According to r2SCAN+rVV10, ScNiSi2 [Cmcm] has an energy of formation of -0.78 eV per atom.